DFT results

## AlIn$_2$P$_3$ (I-4m2, no. 119)
GW (G0W0 from PBE) results
theoretical E$_{gap}$: 1.8 eV